{"formula": "a-Ga2O3", "case": "O atom (bonded to 3 Ga; 3.11 Å from the defect) at an O vacancy holding one H (charge +1; as H on metal; the missing O was bonded to 3 Ga; nearest metals Ga at 1.6 Å, Ga at 2.8 Å, Ga at 3.0 Å, Ga at 3.1 Å and Ga at 3.3 Å)", "xc": "r2SCAN", "remark": "such values missed their lab check; a learned potential made the glass", "nuclear quadrupole coupling constant C_Q of ¹⁷O [MHz]": 6.08, "electric field gradient asymmetry parameter": 0.07}
{"formula": "amorphous oxide with a metal composition of In:Ga:Zn = 2:1:3", "case": "O atom (of a hydroxyl; neighbours Zn at 2.01 Å (which has 4 O), In at 2.24 Å (4 O); H at 0.977 Å; 0.98 Å from the defect) at interstitial H (charge -1; as a hydroxyl; nearest metals Zn at 2.5 Å, In at 2.7 Å, Zn at 2.7 Å, Zn at 2.8 Å and In at 3.1 Å)", "xc": "LAK on r2SCAN geometries", "remark": "such values missed their lab check; a learned potential made the glass; metals trap two of the electrons, and in HSE06 such forms are almost never as stable as charge +1; includes a lasting rearrangement of the glass", "nuclear quadrupole coupling constant C_Q of ¹⁷O [MHz]": -5.93, "electric field gradient asymmetry parameter": 0.04}
{"formula": "amorphous In-Zn mixed oxide with a molar In-to-Zn ratio of 1:3", "case": "O atom (bonded to 2 In and 2 Zn at 2.02 to 2.41 Å), quenched structure 5, no defects", "xc": "r2SCAN with semicore states", "remark": "such values missed their lab check; a learned potential made the glass; the sign means little, as η is near 1", "nuclear quadrupole coupling constant C_Q of ¹⁷O [MHz]": 2.83}
{"formula": "amorphous In-Ga oxide (In:Ga = 1:1)", "case": "O atom (bonded to 2 In and 1 Ga; 3.13 Å from the defect) at an O vacancy (charge 0; the missing O was bonded to 3 In and 1 Ga; nearest metals In at 1.6 Å, In at 2.0 Å, Ga at 2.4 Å, In at 2.4 Å and In at 3.7 Å)", "xc": "r2SCAN", "remark": "such values missed their lab check; a learned potential made the glass", "nuclear quadrupole coupling constant C_Q of ¹⁷O [MHz]": 4.73, "electric field gradient asymmetry parameter": 0.77}